Simulation summary

| compound | symmetry | theory | result |
|---|---|---|---|
| hexagonal S1 Sn1 Te1 | P6̄m2 | HSE06 | DOS near E_F (about ±0.2 eV) 0.496 states/eV per atom |
| Ba2HfZrN4 | I-4 | optB88-vdW | formation energy per atom -1.55 eV per atom |